Computed values

HSE06 ΔSCF on r²SCAN geometries predicts that interstitial H next to interstitial O in alpha-Al2O3 (R-3c) (charge +1, atom: O with 1 O at 1.46 Å and 2 Al at 1.86 to 1.99 Å, part of the defect) (remark: such values missed their lab check) has an O 1s BE shift vs. pristine crystal of 2.77 eV.
harmonic transition-state theory on rev-vdW-DF2 gives the H2O + Cl → HCl + OH reaction with all species adsorbed on Rh(211) (remark: this method missed its lab check on barriers; freeing the products takes more than this barrier; a reactant or product has no intact minimum) a log10 k_fwd (s⁻¹ per site, unit coverages) at 200 °C of -0.1, a log10 k_fwd (s⁻¹ per site, unit coverages) at 300 °C of 1.9 and a log10 k_fwd (s⁻¹ per site, unit coverages) at 400 °C of 3.4.
ωB97X-D3(BJ) gives the gas-phase ligand exchange AlF3 + Al(C2H5)3 → Al(C2H5)F2 + Al(C2H5)2F a length of the newly formed Al–C bond in the first product of 1.93 Å, an Al-C Mayer BO (bond formed, product 1) of 1.09, a q_Al (Hirshfeld, product 1) of 0.72 e, a length of the new aluminum–fluorine bond in the second reaction product of 1.67 Å, a Mayer bond index for the Al-F bond formed in the second product of 1.06 and a Hirshfeld charge on Al in the second product of 0.63 e.
r²SCAN+rVV10//rev-vdW-DF2 predicts that SiH2SiH2 on MnP-type RhSi(011), Si-terminated, in the b < a < c axis setting (remark: the same calculation in rev-vdW-DF2 missed its lab check; some starts fell apart, so it may be short-lived) has a formation energy with SiH4(g) and H2(g) as reference states of -1.72 eV.
PBEsol predicts that the Mo impurity on the (0001) surface of Ru (ruthenium metal) (P63/mmc) (Mo adatom attached to the close-packed A step (square microfacet), one per 8.1 Å of step, unreconstructed vicinal (01-19) surface, alternating A and B steps, mean terrace width 10.5 Å) has a height h above the ideal (unrelaxed) step edge of -0.23 Å, an in-plane offset Δx from the unrelaxed step edge in the step-down direction of 2.20 Å and a d_min(Mo-Ru) of 2.40 Å.
transition-state theory on r²SCAN+rVV10 (no better than guessing on published processes) gives the initial uptake of bis(ethylcyclopentadienyl)ruthenium after the inhibitor acetylacetone (enol) (100 Pa; a full layer wherever it stays) on bare W(110) versus methylated amorphous SiO2 (a model of SiOCH), with 2.8 Si-CH3 and 1.4 OH per nm² (precursor at 10 Pa) (remark: this method missed its lab check on sticking probabilities; first steps on ideal surfaces, not a film's selectivity; one patch of a glass that a learned potential made; the slab may have a lower form; this approach missed its lab check on selectivity; uptake on SiOCH may be too high; uptake on W(110) may be too high) a log10 of the ratio of the uptake rate on W(110) to that on SiOCH at 250 °C of 3.6 and a log10 of the ratio of the uptake rate on W(110) to that on SiOCH at 350 °C of 2.1.
DD-r²SCAN predicts that interstitial H in 3C-SiC (F-43m) (in its lowest form at each charge) (remark: not checked against measurements) has a triply degenerate eigenvalue of the elastic dipole tensor (q = -1, E_F = E_v, > 0 for dilatation of the crystal) of 3.7 eV.
harmonic transition-state theory on optB88-vdW//rev-vdW-DF2 predicts that surface decomposition of CH2CHCHC* to CHCHCHC* + H* on the Si termination of CoSi2(111) (remark: the same calculation in rev-vdW-DF2 missed its lab check on barriers) has a log10 of the forward rate coefficient in s⁻¹ at 200 °C of 7.6, a log10 of the forward rate coefficient in s⁻¹ at 300 °C of 8.5, a log10 of the forward rate coefficient in s⁻¹ at 400 °C of 9.2 and a base-10 logarithm of the per-site reverse rate constant in s⁻¹ at 300 °C and unit coverages of 7.5.
HSE06 gives a Cr atom occupying a Ga lattice site (Cr(Ga)) in ZnInGaO4 (indium gallium zinc oxide) (R3m) (remark: a charge may not be stable; this method missed its lab check) a most positive stable charge state of 2 e.
rev-vdW-DF2 predicts that the band of the N-H stretch of weakly hydrogen-bonded NH bonded to two Si (one mode per cell) at the reacting site before the step N-H* + SiH3(NiPr2) → N-SiH3* + HNiPr2 on β-Si3N4(0001) functionalized with NH2 at 6.0/nm² and NH at 6.0/nm² (cell covering 1.5 square nanometres) (remark: such values missed their lab check in r2SCAN+rVV10) has a harmonic vibrational frequency of 3260 1/cm.
r²SCAN+rVV10 predicts that pseudomorphic Zn on W(100) (1 monolayer) (remark: the slab's magnetism may be an artefact) has an electron work function of 4.35 eV, a shortest interfacial bond length to substrate W of 2.66 Å, a q_Bader per atom (first layer) of -0.11 e and an unsigned Hirshfeld spin moment per atom in the outermost layer of 0.00 μB.
HSE06 on r²SCAN geometries gives an O atom (of a hydroxyl; neighbours Ga at 1.95 Å (which has 5 O), In at 2.09 Å (6 O), In at 2.49 Å (6 O); H at 0.971 Å; 0.97 Å from the defect) at interstitial H (charge +1; as a hydroxyl; nearest metals Ga at 2.5 Å, Ga at 2.6 Å, In at 2.7 Å, In at 3.0 Å and In at 3.0 Å) in amorphous In-Ga-O with In:Ga = 1:1 (remark: such values missed their lab check; a learned potential made the glass) a ¹⁷O QCC (C_Q) of -6.73 MHz and an EFG tensor asymmetry of 0.67.
ωB97M-V without VV10//ωB97X-D3(BJ) gives gaseous SiCl3(NH3) (name: amminetrichlorosilicon) a μ_tot of 5.18 D.
PBEsol predicts that the band of the antisymmetric C-H stretch of CH3 bonded to N (4 modes per cell) at the reacting site after the step SiMe3(NMe2) → SiMe3* + NMe2* on bare AlN(10-10) (cell covering 0.9 square nanometres) (remark: the product may have lower forms) has an intensity-weighted mean harmonic frequency of 2894 1/cm.
HSE06 on r²SCAN+rVV10 geometries gives a self-standing CeO2(100) film of 2 cationic layers derived from the bulk Fm-3m fluorite structure (adsorbate-free) (remark: not checked against measurements; it may have no barrier to the lower form; only metastable; the k-mesh can miss a band edge) a higher of the two faces' vacuum levels minus the valence band edge energy of 7.16 eV, an ionization energy of the surface with the lower vacuum level of 7.11 eV, an electron affinity referenced to the higher of the slab's two vacuum levels of 3.70 eV, an electron affinity (E_vac − E_C), lower-E_vac surface of 3.65 eV and a theoretical energy gap (counting any surface states) of 3.46 eV.
PBEsol ΔSCF on r²SCAN geometries gives a defect pair of a Hf atom occupying an In lattice site and a vacant In site (Hf(In)–Va(In)) in bixbyite indium(III) oxide (Ia-3) (charge -2, on the In site with 6 O at 2.18 Å and the In site with 6 O at 2.13 to 2.23 Å, atom: O with 1 Hf at 2.05 Å and 2 In at 2.07 to 2.11 Å, 2.1 Å from the defect) (remark: such values missed their lab check) an O 1s BE shift vs. pristine crystal of -1.00 eV.
r2SCAN gives a defect pair of a C atom occupying an As lattice site and an interstitial H atom (C(As)–H(i)) in zinc blende gallium(III) arsenide (charge 0, C3v symmetry, atom: the defect's H, with 1 C as neighbours) an Einstein wavenumber ν̃_E in the stiffest direction with the remaining atoms held fixed of 2697 1/cm, a single-atom vibrational frequency along the axis of intermediate stiffness with all other atoms frozen of 727 1/cm and a single-atom vibrational frequency in the softest direction with all other atoms frozen of 727 1/cm.
transition-state theory with Eckart tunneling on r²SCAN-D4//ωB97X-D3(BJ) predicts that the exchange reaction SiH3N(CH3)2(g) + AlCl3(g) → SiH2ClN(CH3)2(g) + AlHCl2(g) (remark: not checked against measurements; the pair may be trapped as a complex) has a log₁₀ of the rate coefficient in cm³ molecule⁻¹ s⁻¹ at 100 °C in the high-pressure limit of -17.3, a log₁₀ of the rate coefficient in cm³ molecule⁻¹ s⁻¹ at 200 °C in the high-pressure limit of -16.9, a log₁₀ of the rate coefficient in cm³ molecule⁻¹ s⁻¹ at 300 °C in the high-pressure limit of -16.6 and a log₁₀ of the rate coefficient in cm³ molecule⁻¹ s⁻¹ at 400 °C in the high-pressure limit of -16.4.
HSE06 on r²SCAN+rVV10 geometries predicts that Y,Ta-codoped polar orthorhombic Hf0.5Zr0.5O2 (Pca2₁) with 3.12% Y and 3.12% Ta on the cation sites (zero stress, single Hf15Zr15YTaO64 SQS cell, homogeneous polarization switching with polar and spacer layers interchanged) (remark: another path to the same state is lower) has a theoretical energy gap (at the transition state) of 5.78 eV.
rev-vdW-DF2//r²SCAN+rVV10 predicts that the reaction O-H* + Hf(NEtMe)4 → O-Hf(NEtMe)3* + HNEtMe (Hf(NEtMe)4 = tetrakis(ethylmethylamido)hafnium) at a full inhibitor layer of (dimethylamino)trimethylsilane (bound by SiMe3(NMe2) + H* → SiC3H9* + C2H7N; 2.5 per nm²) on OH-terminated amorphous HfO2 (6.7 OH nm⁻²) (cell footprint 1.19 nm²) (remark: not checked against measurements; a surface atom is drawn up, over an unknown barrier; one patch of a glass that a learned potential made; other bonds change too) has a ΔE, separated reactants → separated products of 0.66 eV.
ωB97X-D3(BJ) predicts that gaseous TiH3Cl⁻ (doublet, anion of: chlorotrihydridotitanium) has a center–ligand internuclear distance R(Ti–H) of 1.781 Å, an internuclear separation R(Ti–Cl) of 2.327 Å, a minimum Cl-Ti-H angle of 105 °, a max. bond angle Cl-Ti-H of 117 °, a H-Ti-H bond angle (min.) of 102 ° and a largest hydrogen–titanium–hydrogen bond angle of 111 °.
LDA gives polar orthorhombic (Pca21) HfO2 with Er on 12.5% of the cation sites and compensating vacancies on 3.12% of the O sites (stress-free, one quasi-random Hf28Er4O62 cell, uniform polarization reversal with the polar and spacer layers swapping roles) (remark: not checked against measurements) an energy barrier to polarisation reversal, ΔE_b of 47.0 meV per formula unit, a total energy change on polarization reversal with the dopant configuration frozen of 42.8 meV per formula unit and a ferroelectric polarization P_s along c, half of the total reversal 2P_s of 44.0 μC cm⁻².
r2SCAN predicts that an adsorbed Al atom on Al-terminated ScAl(100) (CsCl structure) (unreconstructed surface, lowest-energy termination) (remark: not checked against measurements) has a harmonic TST rate prefactor ν_0 of 2.0 THz and a magnitude of the transition-state imaginary frequency ν‡ of 2.2 THz.
r2SCAN gives copper–aluminum divacancy in AlCu3 (Pmmn) (a < b setting) (remark: this method missed its lab check on diffusion in compounds; its lowest form is 2 × Cu vacancy plus Cu on Al's site; a lower path may exist) an energy barrier for migration in the a direction, E_m of 1.04 eV, a Q_a (E_f + E_m), stoichiometric crystal at 300 °C of 3.35 eV, an activation energy for a-axis migration, measured from the lowest-lying metastable configuration on the path of 0.81 eV, an energy of the saddle point for a-axis diffusion above the unreconstructed defect configuration of 0.89 eV, a migration energy along the b axis of 1.05 eV and an activation energy for diffusion along b (formation + migration), stoichiometric crystal at 300 °C of 3.36 eV.
r2SCAN gives GaN (gallium(III) nitride) (P63mc) (wurtzite-type, sheared along [2-1-10] on (0001) with the remaining stresses relaxed to zero) a Cauchy shear stress τ under 1.4% shear deformation of 1.34 GPa, a Cauchy shear stress τ under 3.5% shear deformation of 3.36 GPa, a Cauchy shear stress τ under 7% shear deformation of 6.63 GPa, a Cauchy shear stress τ under 10.5% shear deformation of 9.73 GPa, a Cauchy shear stress τ under 14% shear deformation of 12.6 GPa and a Cauchy shear stress τ under 17.5% shear deformation of 15.0 GPa.
LAK on r²SCAN geometries gives an O atom (bonded to 3 Ga; 1.70 Å from the defect) at interstitial H (charge -1; as a hydroxyl; nearest metals Ga at 2.4 Å, In at 2.4 Å, Ga at 2.6 Å, Ga at 2.7 Å and Ga at 3.3 Å) in amorphous In-Ga-Zn oxide (In:Ga:Zn = 1:4:1) (remark: such values missed their lab check; a learned potential made the glass; metals trap two of the electrons, and in HSE06 such forms are almost never as stable as charge +1; includes a lasting rearrangement of the glass; the sign means little, as η is near 1) a ¹⁷O QCC (C_Q) of 2.37 MHz.
rev-vdW-DF2//r²SCAN+rVV10 predicts that MoO2Cl2 adsorbed on a full inhibitor layer of bis(dimethylamino)dimethylsilane (bound by SiMe2(NMe2)2 + H* → SiC4H12N* + C2H7N; 2.1 per nm²), less one molecule per cell, on OH-terminated amorphous SiO2 (4.1 OH nm⁻²) (cell footprint 1.45 nm²) (remark: not checked against measurements; a better pose may have been missed; one patch of a glass that a learned potential made; the reference layer relaxed to a lower form; the slab has a lower form) has a molecular ΔE_ads (negative for binding) of -0.56 eV.
a collision-limit estimate on ωB97M(2)//PBE0-D3(BJ) gives the gas-phase reaction Ti(C5Me5)(OMe)3 → Ti(C5Me5)(OMe)2 + OMe (remark: not checked against measurements) a log10 of the upper limit to the high-pressure-limit rate constant (s⁻¹) at 200 °C of -21.1, a log10 of the upper limit to the high-pressure-limit rate constant (s⁻¹) at 300 °C of -14.0 and a log10 of the upper limit to the high-pressure-limit rate constant (s⁻¹) at 400 °C of -9.1.
HISS predicts that an interstitial H atom (H(i)) in diamond cubic silicon (total magnetic moment 0 μB for q = +1 and 1 μB for q = 0) (remark: one charge is never the lowest (negative U); such values missed their lab check) has a luminescence band width at 0 K for capture of an electron by the defect with charge +1 of 0.10 eV and an emission FWHM at 0 K for hole capture in charge state 0 of 0.11 eV.
HSE06 predicts that substitutional W on an In site with added H near the amorphous Al2O3/amorphous In3GaZn2O8 interface (within non-crystalline In3GaZn2O8, 2.5 Å from interface no. 1) (remark: one site in one model; one charge is only metastable; includes a wider rearrangement of the stack; its depth differs with its charge; this method missed its lab check) has a thermodynamic charge-state transition energy (+4/+3) measured from the valence band top of amorphous In3GaZn2O8 of 3.59 eV.
ωB97M-V/SMD//B3LYP-D4 gives the first intermediate in the aqueous cleavage of the Si-N bond of Si(NHSiH3)2(OH)-NHSiH3 (a cluster model of silicon nitride) by HF with H3O⁺ (3 further explicit waters, etchant at 1 mol/L, its parts already together, associative path; at this point: adduct) a Si-N WBO (bond to leaving group) of 0.43, an IAO-derived charge of the silicon center of 1.78 e, a leaving-nitrogen IAO charge of -0.94 e and a Wiberg bond order of the new Si–F bond of 0.45.
LDA gives P21/c ZrO2 with 3.12% of the cations replaced by Ca, charge-balanced by O vacancies at 1.56% site concentration (+2% biaxial strain relative to the polar phase's (111) plane, lowest-energy orientation for this phase, one Zr31CaO63 SQS cell) (remark: not checked against measurements) a min(a_pc, b_pc, c_pc) of 4.933 Å, a b_pc (a_pc ≤ b_pc ≤ c_pc) of 5.081 Å and a longest pseudocubic axis of 5.304 Å.